Computed values

crystal	space group	system	theory	remark	surface formation energy [J m-2]
CsCl-type LaTl	Pm-3m	(110) surface, 13.9 Å film	PET-OMAD-S (machine-learned potential)	-	0.6
intermetallic Pt4Cu3	I4/mmm	(100) facet, film 4.1 angstroms in thickness	MEAM (force field)	-	1.9
indium selenide In3Se4	C2/m	(110) facet, film 3.8 angstroms in thickness	r²SCAN+SOC	doubtful: it includes the strain energy of another functional's geometry	0.2
rubidium potassium niobium oxide RbK2NbO4	I-42m	(100) facet, film 8.9 angstroms in thickness	hybrid DFT (HSE06)	doubtful: it includes the strain energy of another functional's geometry	0.5